Calculated properties

low quartz (SiO$_{2}$), defect pair of S at the O position and P at the Si position, ground-state structure at each charge state q | r2SCAN meta-GGA (remark: not checked against measurements) | relaxation volume at charge -1, Fermi level at the top of the valence band: 33.2 Å^3 | defect relaxation volume in charge state -1 at E$_{F}$ = E$_{CBM}$: 18.3 Å^3 | linear strain dependence of the formation energy under in-plane biaxial tension on (001), defect charge -1, Fermi level pinned at the valence band edge: -116 meV/% | lowest slope of formation energy vs. tensile strain among defect orientations, uniaxial stress along [100], charge -1, Fermi level at the valence band maximum: -64 meV/% | maximum strain derivative of the defect formation energy over orientations, uniaxial tension along [100], charge state -1, Fermi level at the VBM: -40 meV/%
amorphous phase of Y$_{2}$Si$_{2}$O$_{7}$, one Kr atom, at one cell's bottleneck, in a ring of 4 Y, 1 Si and 5 O atoms, centred 1.51 Å from the nearest atom of the undisturbed glass, closest contact Kr to O 2.53 Å, at the transition state | r²SCAN+rVV10 (remark: a learned potential made the glass; bonds of the glass change; counted from a lower form of the glass; a lower path may be missing) | Bader effective charge of krypton: 0.02 e | max. atomic displ. (host atoms): 2.02 Å | strain energy E$_{strain}$ of the host glass: 3.22 eV
reaction Si2Cl6* → 2 SiCl3* on Si-terminated tetragonal MoSi2(112) precovered with 1.8 C6H6 per nm², A = 1.65 nm² | RPBE//rev-vdW-DF2 (remark: the clean surface's value is doubtful; only an estimate, as no saddle converged; the clean surface's cell may differ in width; further bonds break past the saddle) | transition-state destabilization relative to the clean surface, both energies referenced to the gas (positive = less stable): 1.21 eV
4H-SiC (P6$_{3}$mc), defect pair of S at the C position and O at the C position, 4H polytype, charge +1, spin 1/2, on the hexagonal site of C and the hexagonal site of C, about C1 symmetry, nucleus: Si with 1 O at 1.81 Å and 3 C at 1.84 to 1.87 Å, with the most spin | PBEsol on HSE06 geometries (remark: probably depends on the cell's size; sensitive to the k-mesh; rough, as it's sensitive to the k-mesh; the isotropic part lacks core polarization) | isotropic hyperfine constant a(²⁹Si): -12.3 MHz | anisotropic part b of the silicon-29 hyperfine interaction (where A∥ = a + 2b): -9.63 MHz
cubic In$_{2}$O$_{3}$, defect pair of Hf at the In position and Al at the In position, charge +1, on the In site with 6 O at 2.18 Å and the In site with 6 O at 2.13 to 2.23 Å, atom: Al with 6 O at 1.97 to 2.05 Å, part of the defect | r²SCAN ΔSCF (remark: such values missed their lab check, which had only other elements) | Al 2p core-level shift with respect to Al_In in the 0 charge state: 0.35 eV | initial-state Al 2p binding-energy shift with respect to the Al_In defect with charge 0: 0.34 eV | final-state relaxation contribution to the Al 2p BE shift (reference: Al on the In sublattice at charge 0): 0.01 eV
CH$_{3}$* on Co/Si-terminated CoSi(100) precovered with 3.4 CO/nm², A = 1.17 nm² | rev-vdW-DF2 | shortest C–Si bond length between adsorbate and surface: 1.92 Å | shortest H–Co bond length between adsorbate and surface: 1.84 Å | maximum C-H bond length within the adsorbate: 1.15 Å
hydroxylated α-Al2O3(0001), with 15.3 bridging OH per nm², band of the umbrella of CH3 bonded to Al (2 modes per cell) at the reacting site after the step O-SiMe3* + AlMe3 → O-AlMe2* + SiMe4 (earlier: SiMe3(NMe2) binds at O-H and loses NMe2 as HNMe2), 1.4 nm² cell | r²SCAN+rVV10 (remark: such values missed their lab check in r2SCAN+rVV10; the product may have lower forms) | lowest harmonic normal-mode frequency within the band: 1208 cm^-1 | ν̃_harm of the band's highest-wavenumber component: 1221 cm^-1 | harmonic frequency (E ⊥ surface): 1220 cm^-1 | harmonic vibrational wavenumber for polarisation in the surface plane: 1209 cm^-1
interstitial O atom in the vicinity of the a-HfO$_{2}$/a-Al$_{2}$O$_{3}$ interface, host a-Al$_{2}$O$_{3}$, depth from interface 2: 5.1 Å, bonded neighbors: 2 O at q = +2, 3 Al at q = -2 | HISS (remark: one site in one model; a metastable level in HSE06; the defect moves or rebonds away from this site; the same calculation in HSE06 missed its lab check) | 0/-1 trap level above the valence band edge of amorphous HfO$_{2}$: 2.59 eV
RuOF$_{4}$(g) + CH$_{3}$CH(CH$_{3}$)OH(g) → RuO(CH$_{3}$CH(CH$_{3}$)O)F$_{3}$(g) + HF(g) | PW6B95-D3(BJ)//ωB97X-D3(BJ) (remark: the same calculation in ωB97M-V missed its lab check on activation energies) | enthalpy barrier at 298 K with respect to the free reactants on the singlet potential energy surface: -14.6 kJ/mol
fluorinated m-HfO$_{2}$(-111) with 18.3 F/nm², ligand transfer F* + HBr → Br* + HF, which hands Br to a top Hf atom (originally bonded to 5 F and 3 O), cell area 1.31 nm² | rev-vdW-DF2//r²SCAN+rVV10 (remark: not checked against measurements; a surface atom is also pulled from its site; other bonds change too; the product has a lower form; the starting site has a lower form; the surface is metastable, as it has a lower form) | ΔE$_{rxn}$ (separated reactants → separated products): 0.68 eV | E$_{des}$(product): 0.79 eV
wurtzite AlN (P63mc), Mg on Al's site next to interstitial H, net spin 0 μB at charge 0 and 1 μB at charge -1, in a metastable form at charge -1 | r2SCAN meta-GGA (remark: one charge is never the lowest (negative U); such energies were too low in their lab check) | vertical optical transition energy for electron ionization at q = -1: 4.02 eV | vertical emission energy for recombination of a valence band hole with the defect in charge state -1: 0.89 eV
tetragonal IrO$_{2}$ (P4$_{2}$/mnm), Au at the O position | PBEsol on r²SCAN geometries (remark: not checked against measurements) | dissolution energy of Au with bulk Au and O$_{2}$ as reference states: 7.19 eV